Computed values

formula; space group; functional; cell volume per atom [Å3/atom]
trigonal Li₃(BF₄)F₂; P3̄m1; r²SCAN; 11.2